crystal; theory; remark; result
single Rh adatom on clean NiSi(010) (Pnma setting with b as the shortest axis); transition-state theory on rev-vdW-DF2 with r2SCAN+rVV10's prefactor; "the same calculation in r2SCAN+rVV10 missed its lab check on barriers; probably depends on the cell's size; the thin slab distorts; the surface is metastable, as it has a lower form"; "rate per path of hopping in the easiest direction (25 °C) 1e-08 s⁻¹; rate per path of hopping in the easiest direction (100 °C) 0.00015 s⁻¹; rate per path of hopping in the easiest direction (250 °C) 7.8 s⁻¹; rate per path of hopping in the easiest direction (400 °C) 3300 s⁻¹"
Ir(PF3)2* → Ir(PF3)* + PF3* on Si-terminated IrSi(011) (b < a < c); RPBE//rev-vdW-DF2; this method puts whole depositions too far uphill; reaction energy (each species adsorbed separately) 0.44 eV